Simulation summary

| crystal | system | theory | remark | result |
|---|---|---|---|---|
| the reaction Pt(CH3)2(CO)2* → Pt(CH2)(CH3)(CO)2* + H* on Si-terminated PtSi(011) (axes b < a < c) precovered with 5.7 Cl per nm² | 1.58 nm² cell | rev-vdW-DF2 | the surface itself rearranges | C-H distance in the transition state (breaking bond) 1.31 Å; magnitude of the transition state's imaginary frequency (rigid slab) 606 cm-1; net Bader charge on the adsorbate in the transition state -0.19 e; zero-point correction to the forward barrier -0.16 eV |
| reaction Me-amd* → CH3NC(CH3)NCH2* + H* on Al-terminated NiAl(100) | Me-amd: N,N'-dimethylacetamidinate | rev-vdW-DF2 | - | C-H distance in the transition state (breaking bond) 1.66 Å; magnitude of the transition state's imaginary frequency (rigid slab) 685 cm-1; net Bader charge on the adsorbate in the transition state -2.42 e; zero-point correction to the forward barrier -0.16 eV |
| reaction cyclo[CH2CH2CH2CHCHCH]* → chd* + H* on Mo/Si-terminated tetragonal MoSi2(110) | chd: 1,3-cyclohexadiene | rev-vdW-DF2 | - | C-H distance in the transition state (breaking bond) 1.65 Å; magnitude of the transition state's imaginary frequency (rigid slab) 696 cm-1; net Bader charge on the adsorbate in the transition state -1.56 e; zero-point correction to the forward barrier -0.10 eV |
| dissociation of adsorbed cyclo[CH(O)CHCH₂CH₂CHCH] into cyclo[CH(O)CHCHCH₂CHCH]* and H* on Rh(100) | - | rev-vdW-DF2 | - | C-H distance in the transition state (breaking bond) 1.19 Å; magnitude of the transition state's imaginary frequency (rigid slab) 88 cm-1; net Bader charge on the adsorbate in the transition state -0.52 e; zero-point correction to the forward barrier -0.06 eV |
| the reaction cyclo[C(CH2CH3)CH2CH2CH2CH]* → cyclo[C(CH2CH3)CH2CH2CHCH]* + H* on Al-terminated Ni2Al3(10-11) | - | rev-vdW-DF2 | - | C-H distance in the transition state (breaking bond) 1.85 Å; magnitude of the transition state's imaginary frequency (rigid slab) 479 cm-1; net Bader charge on the adsorbate in the transition state -1.52 e; zero-point correction to the forward barrier -0.16 eV |
| elementary step CH₂CHCHCH* + * → CH₂CHCCH* + H* on Ir(100) | - | rev-vdW-DF2 | - | C-H distance in the transition state (breaking bond) 1.41 Å; magnitude of the transition state's imaginary frequency (rigid slab) 550 cm-1; net Bader charge on the adsorbate in the transition state -0.38 e; zero-point correction to the forward barrier -0.16 eV |
| elementary step CCHCH₂CHCCH₂CH₂CO* + * → CCHCH₂CHCCHCH₂CO* + H* on Pt(111) | - | rev-vdW-DF2 | - | C-H distance in the transition state (breaking bond) 1.47 Å; magnitude of the transition state's imaginary frequency (rigid slab) 906 cm-1; net Bader charge on the adsorbate in the transition state -0.19 e; zero-point correction to the forward barrier -0.17 eV |
| conversion of adsorbed CH₃OH to adsorbed CH₂OH plus adsorbed hydrogen on Ru(101̄5) covered beforehand by 1.2 DMPD per nm² | 1.69 nm² cell, dmpd: 2,4-dimethylpentadienyl | rev-vdW-DF2 | - | C-H distance in the transition state (breaking bond) 1.44 Å; magnitude of the transition state's imaginary frequency (rigid slab) 847 cm-1; net Bader charge on the adsorbate in the transition state -0.14 e; zero-point correction to the forward barrier -0.17 eV |
| Ni(CH₂CHCH₂)₂* → Ni(CH₂CHCH₂)(CH₂CHCH)* + H* on Ni/Si-terminated NiSi(111) with 2.6 preadsorbed N(CH₃)₂ per nm² | surface cell area 1.16 nm² | rev-vdW-DF2 | the layer rearranges into a higher form than its reference, and a lower one may exist | C-H distance in the transition state (breaking bond) 1.45 Å; magnitude of the transition state's imaginary frequency (rigid slab) 1204 cm-1; net Bader charge on the adsorbate in the transition state -2.00 e; zero-point correction to the forward barrier -0.18 eV |
| the reaction CH3C(CH)(CH3)NH2* + O* → CH3C(C)(CH3)NH2* + OH* on W(110) | - | rev-vdW-DF2 | - | C-H distance in the transition state (breaking bond) 1.64 Å; H-O distance in the transition state (forming bond) 1.24 Å; magnitude of the transition state's imaginary frequency (rigid slab) 1429 cm-1; net Bader charge on the adsorbate in the transition state -1.71 e; zero-point correction to the forward barrier -0.12 eV |
| the reaction CH3C(CH)NC(CH2)NC(CH2)CH2* → CH3C(C)NC(CH2)NC(CH2)CH2* + H* on Al/Cu-terminated η2-CuAl(001) (axes b < c < a) | - | rev-vdW-DF2 | - | C-H distance in the transition state (breaking bond) 1.89 Å; magnitude of the transition state's imaginary frequency (rigid slab) 634 cm-1; net Bader charge on the adsorbate in the transition state -3.61 e; zero-point correction to the forward barrier -0.18 eV |
| elementary step CH₂CNHCH* + * → CH₂CNHC* + H* on Ni(111) | - | rev-vdW-DF2 | - | C-H distance in the transition state (breaking bond) 1.74 Å; magnitude of the transition state's imaginary frequency (rigid slab) 722 cm-1; net Bader charge on the adsorbate in the transition state -0.66 e; zero-point correction to the forward barrier -0.14 eV |
| reaction Mo((CH₃)₃CN)2(N(CH₃)₂)2* → Mo((CH₃)₃CN)2(CH₃NCH₂)(N(CH₃)₂)* + H* on Mo(110) precovered with 4.6 CN per nm² | surface cell area 1.75 nm² | rev-vdW-DF2 | the surface itself rearranges; the layer rearranges into a higher form than its reference, and a lower one may exist | C-H distance in the transition state (breaking bond) 1.71 Å; magnitude of the transition state's imaginary frequency (rigid slab) 740 cm-1; net Bader charge on the adsorbate in the transition state -1.46 e; zero-point correction to the forward barrier -0.16 eV |
| bond-breaking step that turns adsorbed CH₃CH(CH₂)NCCH₃ into adsorbed CH₃C(CH₂)NCCH₃ plus hydrogen adatom on Co/Si-terminated CoSi₂(110) | - | rev-vdW-DF2 | - | C-H distance in the transition state (breaking bond) 1.49 Å; magnitude of the transition state's imaginary frequency (rigid slab) 611 cm-1; net Bader charge on the adsorbate in the transition state -1.90 e; zero-point correction to the forward barrier -0.18 eV |